crystal & symmetry & functional & result \\
\hline
wurtzite aluminum monophosphide & P6₃mc & r2SCAN meta-GGA & elastic constant C11 164 GPa; elastic constant C12 61.3 GPa; elastic constant C13 43.9 GPa; elastic constant C33 186 GPa; elastic constant C44 41.1 GPa \\
BaCm₂Si₂S₈ & Cc & r2SCAN meta-GGA & hull distance 0.0 meV atom⁻¹; cohesive energy E_c 4.95 eV per atom; crystal density 4.90 g/cm³; total moment μ_tot 14 μB per formula unit; ΔH_f (incl. SOC) -1.660 eV per atom \\
AlPdSr₂O₆ & I4/m & r2SCAN meta-GGA & resistivity–mean free path product along the worst axis 28.4 ×10⁻¹⁶ Ω m²; current spin polarization -100 % \\
ZrHf₁₅ & P6̄m2 & r2SCAN meta-GGA & principal component of the electric field gradient at the zirconium site 4.55 ×10²¹ V/m²; asymmetry parameter η of the Zr EFG tensor 0.00; magnitude of C_Q(Zr) 19.3 MHz; frequency of the uppermost Zr NQR line 5.80 MHz \\